First-principles data

Formula & Space group & Case & Method & Remark & Result \\
\hline
CdMgO$_{6}$Sn$_{2}$ & #146 & biaxially strained by +1% in the (0001) plane & DFT (PBEsol) & - & directional harmonic mean hole mass ⟨1/m$_{h}$*⟩⁻¹ 2.241 m0; ΔE vs. the undeformed cell 2.296 meV/atom; half-trace of the in-plane stress tensor (compression negative) 3.245 GPa \\
MgZnO2 & Pm & -1% biaxial strain in the (010) plane & DFT (PBE) & - & directional harmonic mean hole mass ⟨1/m$_{h}$*⟩⁻¹ 0.974 m0; ΔE vs. the undeformed cell 1.113 meV/atom; half-trace of the in-plane stress tensor (compression negative) -1.402 GPa \\
Bi$_{2}$SeTe$_{2}$ & - & two-dimensional structure, +1% equibiaxial in-plane strain & DFT (PBE) & - & directional harmonic mean hole mass ⟨1/m$_{h}$*⟩⁻¹ 0.532 m0; ΔE vs. the undeformed cell 1.361 meV/atom; mean normal membrane stress (tension positive) 0.670 N/m \\
Al$_{2}$Ga$_{5}$InSe$_{8}$ & #156 & biaxially strained by +1.5% in the (0001) plane & PBE+D3(BJ) & - & directional harmonic mean hole mass ⟨1/m$_{h}$*⟩⁻¹ 0.220 m0; ΔE vs. the undeformed cell 3.514 meV/atom; half-trace of the in-plane stress tensor (compression negative) 1.499 GPa \\
Be$_{3}$SSe$_{5}$Zn$_{3}$ & #156 & - & DFT (PBE) & - & directional harmonic mean hole mass ⟨1/m$_{h}$*⟩⁻¹ 0.416 m0 \\
B$_{4}$N$_{3}$P & #8 & [010], [100] shear strain component = +2.4% & DFT (PBE) & - & directional harmonic mean hole mass ⟨1/m$_{h}$*⟩⁻¹ 0.360 m0; ΔE vs. the undeformed cell 3.021 meV/atom; shear stress component 5.413 GPa \\
In2GaAlO6 & Cm & +1.12% shear strain between [100] and [010] & DFT (PBEsol) & doubtful: the differences between the cells may be largely numerical noise or rounding & directional harmonic mean hole mass ⟨1/m$_{h}$*⟩⁻¹ 6.914 m0 \\
BiNbO$_{6}$Sr$_{2}$ & #25 & external pressure of 4 GPa & DFT (PBE) & doubtful & directional harmonic mean hole mass ⟨1/m$_{h}$*⟩⁻¹ 1.225 m0 \\
perovskite F$_{3}$NaZn & - & biaxially strained by +3% in the (001) plane & DFT (PBE) & doubtful & directional harmonic mean hole mass ⟨1/m$_{h}$*⟩⁻¹ 1.635 m0 \\
Suzuki-type Cl$_{8}$MnNa$_{6}$ & - & -3% [110] uniaxial strain & DFT (PBEsol) & doubtful & directional harmonic mean hole mass ⟨1/m$_{h}$*⟩⁻¹ 3.434 m0 \\
Ag3CuI4 & P-43m & +0.8% biaxial strain in the (110) plane & GFN1-xTB (tight binding) & - & directional harmonic mean hole mass ⟨1/m$_{h}$*⟩⁻¹ 0.728 m0; ΔE vs. the undeformed cell 0.720 meV/atom; half-trace of the in-plane stress tensor (compression negative) 0.429 GPa \\
ordered Ga$_{0.2}$Al$_{0.8}$As & #44 & - & DFT-LDA & - & directional harmonic mean hole mass ⟨1/m$_{h}$*⟩⁻¹ 0.209 m0 \\